AuCuS in Cmcm, orthorhombic; GGA-PBEsol; bulk modulus B0: 69 GPa
LuInC3N6 in R3c; GGA-PBEsol; bulk modulus B0: 80 GPa